Simulation summary

RPBE gives the Ti3P-type Ta3Si(110) surface an E_ads(H) from RPBE of -0.81 eV, an E_ads(N) from RPBE of -1.49 eV and a RPBE adsorption energy difference E_ads(H) − E_ads(N) of 0.68 eV. RPBE gives monoclinic Ni4Ge3Si [#11] an E_ads(H) from RPBE of -0.04 eV, a *OH adsorption energy ΔE from RPBE of -0.22 eV and a RPBE ΔΔE_ads (H − OH) of 0.18 eV. RPBE gives hexagonal CaNi3Ga2 [#191] (remark: −0.58 eV and −0.78 eV on other faces) an E_ads(H) from RPBE of -0.56 eV. RPBE predicts that the trigonal BaMg2Bi2(10-11) surface [#164] has an E_ads(H) from RPBE of 1.02 eV.